DFT results

Ir(001)/BaTiO3(001)/SrRuO3(001) capacitor, listed top to bottom, with SrO-ended SrRuO3 and tetragonal P4mm BaTiO3, in short circuit, 17 cation planes thick, ending in TiO2, cubic perovskite SrRuO3 and fcc Ir strained to fit the film, abrupt single-domain model, polarized away from the top interface, at the interface that the polarization points toward; r2SCAN+rVV10 (remark: not checked against measurements); areal density of Ti(film)–O(electrode) contacts 6.4 per nm²; shortest distance from a film titanium atom to an electrode oxygen atom 1.82 Å; interatomic distance averaged over Ti(film)···O(electrode) contacts 1.82 Å; areal density of O(film)–Sr(electrode) contacts 25.4 per nm²; shortest distance from a film oxygen atom to an electrode strontium atom 2.83 Å; interatomic distance averaged over O(film)···Sr(electrode) contacts 2.83 Å
shorted metal/ferroelectric/metal capacitor with P4mm PbTiO3 (001) on SrO-ended SrRuO3(001) (bottom) and under SrO-ended SrVO3(001) (top), 17 cation planes thick, ending in TiO2, cubic perovskite SrRuO3 and cubic perovskite SrVO3 strained to fit the film, abrupt single-domain model, polarized away from the top interface, at the interface that the polarization points toward; r2SCAN+rVV10 (remark: not checked against measurements); areal density of Ti(film)–O(electrode) contacts 6.6 per nm²; shortest distance from a film titanium atom to an electrode oxygen atom 1.81 Å; interatomic distance averaged over Ti(film)···O(electrode) contacts 1.81 Å; areal density of O(film)–Sr(electrode) contacts 26.6 per nm²; shortest distance from a film oxygen atom to an electrode strontium atom 2.96 Å; interatomic distance averaged over O(film)···Sr(electrode) contacts 2.96 Å